First-principles data

Q: What does DFT (PBEsol) give for trigonal N3V2W (No. 143) (+1% biaxial strain in the (0001) plane)?
A: The average DOS within approximately ±0.4 eV of the Fermi level is 0.622 states/eV per atom, the E_strain is 3.956 meV per atom and the half-trace of the in-plane stress tensor (compression negative) is 6.527 GPa.

Task: estimate the PET-OMat-S (machine-learned potential) result for tetragonal Li4Pt5 (No. 139).
Answer: elastic stiffness constant C44 76.01 GPa, isotropic Poisson ratio (VRH) 0.316, vL (polycrystal) 3.724 km/s, transverse elastic wave velocity in the polycrystal 1.930 km/s and elastic Debye temperature θD 262.3 K

Task: estimate the r2SCAN+rVV10 result for hexagonal Au3Ni2Sr (No. 191).
Answer: spin polarization P close to the Fermi level -42.58 % and largest atomic spin magnetic moment 0.277 μB

Task: estimate the DFT (PBEsol) result for URuIn5 (P4/mmm) (remark: not the ground state).
Answer: ρ 9.740 g/cc, average distance from each atom to its closest neighbor 2.860 Å, unit cell dimension a 4.615 Å, cell length c 7.310 Å and mean distance between the In site and its first-shell neighbors 3.129 Å